Computed values

| compound | space group | case | theory | result |
|---|---|---|---|---|
| MgCuZn₂O₄ | I4̄2m, #121 | at 6 GPa | BEEF-vdW | net magnetization 0.12 μB per atom |
| GaAl₄AsSb₄ | Imm2, #44 | at 4 GPa | revTPSS | hole effective mass m_h* harmonically averaged over directions 0.195 m_0 |